First-principles data

Within GGA-PBEsol, the band of the Hf-O stretch of OH bonded to Hf (mixed with the motion of the slab's own bonds; the highest in wavenumber of 3 such; one mode per cell) at the reacting site before the step Hf-O-H* + SiH(NMe2)3 → Hf-O-SiH(NMe2)2* + HNMe2 (earlier: HfCl4 binds at O-H and loses Cl as HCl, then H2O replaces the grafted group's Cl with OH, releasing HCl (three times)) on α-cristobalite SiO2(101) with 4.9 single silanols per nm² (1.6 nm² cell) is found to have an average bond length for the stretching mode of 1.915 angstrom.